First-principles data

At the PET-MAD-S 1.6 (machine-learned potential) level, Nb2CSe2 (R-3m, #166) (remark: doubtful: it includes the strain energy of another functional's geometry) shows an enthalpy of formation of -0.92 eV per atom. At the GGA-PBEsol level, V2Al (Cmcm) shows an enthalpy of formation of -0.14 eV per atom.